Simulation summary

- Br4ORbV [C2], neutral oxygen interstitial (O_{i}), 28-atom cell, from the pure elements: LDA (remark: doubtful: it includes the strain energy of another functional's geometry) formation energy -0.87 eV
- InCr3VTe8 [R3m], neutral Te vacancy (next to 3 Cr and 1 In), 26-atom cell, from the pure elements: GGA-PBEsol formation energy 1.57 eV
- AgAs4GeSn2 [I-42m], neutral missing silver atom (V_{Ag}), 32-atom cell, from the pure elements: SevenNet-0 (machine-learned potential) formation energy 0.21 eV
- AsGa3InSb3 [Pmm2], neutral missing arsenic atom (V_{As}), 32-atom cell, from the pure elements: r²SCAN formation energy 2.80 eV